LaGaF6 (Fm-3m) was studied in rSCAN, where its calculated bandgap equals 7.48 eV.
zinc sulfide (P63mc) (ε_[1-100] = -0.5%, uniaxial) was studied in r2SCAN+D3(BJ)-ATM, where its E(ε) − E(0) equals 0.153 meV per atom and its applied uniaxial stress (σ > 0 for tension) equals -0.511 GPa.
Zr2N (I41/amd) was studied in SevenNet-0 (machine-learned potential), where its lowest zone-center optical phonon frequency (negative if imaginary) equals 127.8 1/cm.
Within PET-OMAD-S (machine-learned potential), Mg4IrAgSn2 (P-6m2) is found to have a B_0 of 75 GPa.